DFT results

r2SCAN with HSE06 band edges run on CuGa2AsSe2 (I-4m2), Cu vacancy finished: transition level above valence band (0/-1) = 0.05 eV, transition level below conduction band (0/-1) = 0.83 eV
r²SCAN run on AlN (P63mc), Co migration by the interstitial mechanism, wurtzite, charge +1, unpaired electrons: 2 finished: migration barrier (within the (0 0 1) plane) = 1.55 eV, upper bound on the migration barrier (in all three dimensions) = 2.41 eV
r²SCAN run on NiTi3Hf3Sb2 (P-62m, No. 189), (0001)-oriented surface, outermost layer Ti3Sb2, subsurface Hf3Ni and, on the other side, outermost layer Hf3Ni, subsurface Ti3Sb2 finished: mean surface energy = 1.89 J/m², mean tensile surface stress averaged over directions = 1.0 N/m
r²SCAN run on alpha-FeP4, (0 1 0)-oriented surface, outermost layer a half layer of Fe, subsurface 2 P, 2 P and Fe finished: surface energy = 1.70 J/m2
r2SCAN+rVV10 run on Al2ZnTe4 (I-4, No. 82), neutral V(Zn), under zinc-rich conditions finished: unrelaxed formation energy = 2.76 eV, change of net moment = 1.8 μB
HSE run on BaGeF6 (R-3m, No. 166), (10-10)-oriented surface, outermost layer F (out of 3 F), subsurface 2 F (out of 3 F) and BaGe, from the bulk band edges finished: ionization energy = 10.79 eV
r2SCAN+rVV10 with HSE06 band edges run on GaInS3 (Cmc21, No. 36), Ga(i) (remark: further charges may be stable) finished: transition level above valence band (+3/+1) = 1.60 eV, transition level below conduction band (+3/+1) = 1.17 eV
r²SCAN run on Si2BP (I-42d, No. 122), (1 0 1)-oriented surface, outermost layer a half layer of Si, subsurface P, from the bulk band edges finished: electron affinity = 4.62 eV